Computed values

Compound & System & Functional & Remark & Stable charge with the Fermi level at the VBM of In0.5Ga0.5As [e] & Stable charge with the Fermi level at the CBM of In0.5Ga0.5As [e] \\
\hline
interstitial O near the Al$_2$O$_3$/In$_{0.5}$Ga$_{0.5}$As(001) interface, the In$_{0.5}$Ga$_{0.5}$As being As-terminated & 3.1 Å into the In0.5Ga0.5As from interface 1, the upper As-terminated (001) face of In0.5Ga0.5As against Al2O3, bonded to 1 As + 1 Ga at charge 0, bonded to 1 Al + 1 Ga at charge -2 & TASK & one site in one model; shallow levels aren't counted; its depth differs with its charge & 0.00 & -2 \\